With DFT (PBEsol), we obtain for In2PN (No. 26) an E_mix (ref. InN and InP, both P63mc) of 94.77 meV/atom.